Computed values

[HSE03] Bi₂SSeTe, two-dimensional crystal (remark: doubtful): ionization potential (IP) = 6.2 eV
[r2SCAN meta-GGA] indium telluride (InTe), two-dimensional crystal: ionization potential (IP) = 5.7 eV